Calculated properties

According to r2SCAN, a Si atom (bonded to 1 H at 1.58 Å, 4 O at 1.71 to 1.89 Å and 1 N at 1.94 Å; bonded to the added H; 2.1 Å into the amorphous SiO2 from the electrode's outer plane) at interstitial H (2.0 Å into the amorphous SiO2 from the electrode's outer plane) in a stack of amorphous SiO2 film with TiN(001) top and bottom electrodes and 1.7 × 10¹⁴ cm⁻² of extra oxygen (remark: one small model of the interface) has a Si Bader charge (ground state) of 3.23 e and an on-site electron population difference, core-hole state minus ground state, in bands within ~1 eV of EF of 0.08.

At the HSE06 on r²SCAN geometries level, an In atom (bonded to 5 O and 1 H; to 5 O without the defect; 2.24 Å from the defect) at an O vacancy holding one H (charge -1; as H on metal; the missing O was bonded to 3 In and 1 Zn; nearest metals Zn at 1.9 Å, In at 2.2 Å, In at 2.2 Å, In at 2.8 Å and Zn at 3.5 Å) in amorphous In-Ga-Zn-O (In:Ga:Zn = 2:1:1) (remark: such values missed their lab check, which had only other elements; a learned potential made the glass; it may ionize in a larger cell; metals trap two of the electrons, and in HSE06 such forms are almost never as stable as charge +1) shows a ¹¹⁵In quadrupolar coupling constant C_Q of 239 MHz.

According to PBEsol ΔSCF on r²SCAN+rVV10 geometries, a surface O atom (bonded to 3 Mo, and to Ti of the adsorbate; 0.2 Å above the adsorbate-free surface's top heavy atom; one of 2 alike) beside the adsorbed product of the step TiCl4 → TiCl3* + Cl* on Mo(110) surface with a 1/2 ML (2×1) oxygen overlayer in threefold sites (adsorbed at an areal density of 0.89/nm²) (remark: its lab check passed, but had no case like this; the product may have lower forms) has a BE(O 1s) relative to the Fermi edge with single-line experimental calibration of 531.16 eV.

At the CCSD(T)//ωB97X-D3(BJ) level, the gas-phase ion-pair formation e⁻ + TaMe3 → TaMe2⁺ + CH3⁻ + e⁻ (remark: not checked against measurements; a ground state's spin is unsure) shows a thermochemical onset at 0 K of 9.72 eV.

At the LDA level, wurtzite-structure AlN with an overall cation-site La fraction of 16.7% and the dopants placed only in every other basal plane (fully relaxed Al40La8N48 supercell) (remark: the same calculation in r2SCAN+rVV10 missed its lab check) shows an optical dielectric constant normal to the c-axis of 5.73 and an ε∞ (E ∥ c) of 5.54.

According to r²SCAN+rVV10//rev-vdW-DF2, the reaction WCl5(g) → W(s) + 5/2 Cl2(g) (remark: this method missed its lab check, putting depositions too far uphill) has an E_elec(products) − E_elec(reactants) of 5.56 eV, a Gibbs free energy change at 200 °C for gaseous reactants and products each at 1 bar of 4.68 eV, a Gibbs free energy change at 300 °C for gaseous reactants and products each at 1 bar of 4.51 eV and a Gibbs free energy change at 400 °C for gaseous reactants and products each at 1 bar of 4.34 eV.

According to CCSD(T)//ωB97X-D3(BJ), the gas-phase dissociative ionization e⁻ + SiCl2(SMe) → SiCl2 + SMe⁺ + 2 e⁻ (remark: not checked against measurements) has a thermochemical onset at 0 K of 11.10 eV.

According to r²SCAN+rVV10, wurtzite GaN doped with 25% Sb on the cation sites (zero pressure, one Ga36Sb12N48 SQS) (remark: not checked against measurements) has an a-axis lattice parameter of 3.311 Å and a c-axis lattice parameter of 5.298 Å.

At the HSE06 ΔSCF on r²SCAN geometries level, P on Ga's site in zinc-blende GaAs (F-43m) (charge +2, atom: P with 4 As at 2.38 Å, part of the defect) (remark: such values missed their lab check, which had only other elements; the reference defect: metastable, as the same atoms form a lower defect; one k-point can split like atoms by about 0.3 eV) shows a ΔEB(P 2p) relative to P_Ga (q = 0) of 1.87 eV.

According to r²SCAN+rVV10//rev-vdW-DF2, the elementary step PH3* + * → PH2* + H* on RuAl(100) with Al termination (remark: the same calculation in rev-vdW-DF2 missed its lab check; further bonds break past the saddle) has a forward activation barrier from the adsorbed reactant of 0.76 eV and a transition-state energy relative to the gas-phase reactant of -0.03 eV.

According to r²SCAN + Landauer transport, Sc substituting for Al at the asymmetric 35.4° grain boundary (1 -4 1)/(-11 -4 5) (Σ27) in L12 Al3Sc (lowest-energy configuration found, 3.76 antisites/nm²) (remark: this method missed its lab check on pure metals' clean boundaries; includes any change in the boundary's own structure) has an added area-specific resistance vs. the undoped boundary of 0.31 fΩ m².

At the ωB97M(2)//PBE0-D3(BJ) level, the gas-phase reaction AlMeCl2(NMe3) → AlMeCl2 + NMe3 (remark: this method missed its lab check) shows a BDE at 298 K of 158.2 kJ/mol.

At the r2SCAN level, an O atom (bonded to 3 In and 1 Ga; 2.75 Å from the defect) at an O vacancy (charge 0; the missing O was bonded to 2 In and 1 Ga; nearest metals Ga at 1.6 Å, In at 2.2 Å, In at 2.6 Å, Ga at 3.0 Å and In at 3.6 Å) in amorphous In-Ga-O with In:Ga = 3:1 (remark: not checked against measurements; a learned potential made the glass; with the core hole its sign may differ) shows an initial-state O 1s core-level binding energy shift relative to the O average in the defect-free film of 0.26 eV and an initial-state oxygen 1s core-electron binding energy minus that of the same atom without the defect of -0.01 eV.

At the r²SCAN+rVV10 level, a shorted capacitor of polar (Pca21) Hf0.5Zr0.5O2 (001) between Ir(001) electrodes (8 cation planes thick, ordered alloy, fcc Ir strained to fit the film, abrupt single-domain model, polarization counted from cubic fluorite) (remark: not checked against measurements) shows a lowest eigenvalue of the in-plane strain tensor of the electrode matched to the film (tension positive) of -7.4 % and a max. principal electrode strain for lattice matching to the film (tensile > 0) of -3.6 %.

According to r2SCAN, a Ga atom (bonded to 4 O; 3.93 Å from the defect) at an O vacancy (charge 0; the missing O was bonded to 1 In, 1 Ga and 1 Zn; nearest metals In at 1.1 Å, Zn at 1.8 Å, Ga at 2.9 Å, Zn at 3.1 Å and Zn at 3.3 Å) in amorphous In-Ga-Zn-O (In:Ga:Zn = 1:1:4) (remark: such values missed their lab check; a learned potential made the glass) has a ⁷¹Ga quadrupolar coupling constant C_Q of -15.0 MHz and an EFG asymmetry parameter η of 0.60.

At the r²SCAN+rVV10 level, a gain peak (mostly the antisymmetric deformation of CH3 bonded to C) in the infrared difference spectrum (after less before, reacting groups only, field normal to the surface, 20 cm-1 line width) of the step AsH2C(CH3)3(g) → AsHC(CH3)3* + H* (at two bonded surface atoms (bare Al and bare As)) on clean AlAs(110) (1.4 nm² per periodic cell) (remark: the product may have lower forms) shows a harmonic frequency of 1487 1/cm.